crystal & system & functional & remark & result \\
\hline
bare TiN(100) slab & MoCl5 adsorbed on a full inhibitor layer of pentanenitrile (bound by BuCN → C5H8N* + ½ H2; 2.8 per nm²), less one molecule per cell,, A = 1.78 nm² per cell & optB88-vdW//r2SCAN+rVV10 & not checked against measurements; its electronic state is in doubt & molecular adsorption energy (negative if bound) -5.03 eV \\
bare (0001) face of cobalt & reaction Hf(NMe2)4 → Hf(NMe2)3* + NMe2* (Hf(NMe2)4 = tetrakis(dimethylamido)hafnium) at a full inhibitor layer of butanal (bound by butanal → C4H7O* + ½ H2; 6.1 per nm²), at a gas pressure of 10 Pa, in a 1.47 nm² simulation cell & transition-state theory on optB88-vdW//r2SCAN+rVV10 & not checked against measurements; a structure isn't fully relaxed; from a constrained structure, not a true saddle; the final products' energy is unknown; with estimated vibrations & lg(r$_{net}$ / s⁻¹) per site, competing pathways excluded, T = 150 °C -69.0; lg(r$_{net}$ / s⁻¹) per site, competing pathways excluded, T = 250 °C -56.9; lg(r$_{net}$ / s⁻¹) per site, competing pathways excluded, T = 350 °C -48.6 \\
a-Al$_2$O$_3$ with a surface OH coverage of 7.2 per nm² & reaction [C6H6N]* + ZnEt2 → Et* + [C6H6N]ZnEt (ZnEt2 = diethylzinc) at a full inhibitor layer of aniline (bound by aniline + OH* → C6H6N* + H2O; 4.5 per nm²), A = 1.11 nm² per cell & HSE06-D3(BJ)//r2SCAN+rVV10 & not checked against measurements; a higher saddle may lie on the way; one patch of a glass that a learned potential made; the slab has a lower form & TS energy relative to separated reactants 2.12 eV; activation barrier from the adsorbed state 2.62 eV \\
tungsten (110) surface with an ordered (2×1) oxygen adlayer in three-fold hollows at half-monolayer coverage & reaction MoCl5 → MoCl4* + Cl* at a full inhibitor layer of butanethiol (bound by BuSH → C4H9S* + ½ H2; 5.3 per nm²), less one molecule per cell,, A = 1.70 nm² per cell & rev-vdW-DF2//r2SCAN+rVV10 & not checked against measurements; a product has no bond to the surface, and might desorb; the reference layer relaxed to a lower form & final-state energy with products adsorbed, relative to reactants at infinite separation -1.27 eV \\
uncovered cubic TaN(100) in a distorted form & reaction butanal → C4H7O* + H* (by C-H scission, on the surface's metal atoms), A = 1.54 nm² per cell & r2SCAN+rVV10 & this method missed its lab check on barriers; a lower path may exist; a structure isn't fully relaxed; the ideal slab's distortion is peculiar to this cell & TS energy relative to separated reactants -1.52 eV \\
a-SiO$_2$ with a surface OH coverage of 4.1 per nm² & tricarbonyl(trimethylenemethane)ruthenium adsorbed on a full inhibitor layer of phenylphosphonic acid (bound by PhPO3H2 + OH* → PC6H6O3* + H2O; 3.4 per nm²), at a gas pressure of 10 Pa, in a 1.45 nm² simulation cell & transition-state theory on HSE06-D3(BJ)//r2SCAN+rVV10 & not checked against measurements; one patch of a glass that a learned potential made; the slab has a lower form; with estimated vibrations & log10(θ) at adsorption-desorption equilibrium for the intact molecule, 250 °C, reactions ignored -8.7 \\
a-HfO$_2$ with a surface OH coverage of 6.7 per nm² & reaction C6H6O3P* + H* → C6H6 + HO3P* at a full inhibitor layer of phenylphosphonic acid (bound by PhPO3H2 + OH* → PC6H5O3* + H* + H2O; 3.3 per nm²), A = 1.19 nm² per cell & transition-state theory on rev-vdW-DF2//r2SCAN+rVV10 & r2SCAN+rVV10 missed its lab check on layers' densities and losses; one patch of a glass that a learned potential made & forward Arrhenius activation energy at 250 °C 2.29 eV; log10 of the forward reaction rate constant in s⁻¹, T = 250 °C -8.9 \\
bare (0001) face of ruthenium & reaction C3H4F3S* → C3H4F3* + S* at a full inhibitor layer of CF3C2H4SH (bound by CF3C2H4SH → C3H4SF3* + ½ H2; 5.7 per nm²), A = 1.57 nm² per cell & rev-vdW-DF2//r2SCAN+rVV10 & r2SCAN+rVV10 missed its lab check on layers' densities and losses & reaction barrier 0.82 eV \\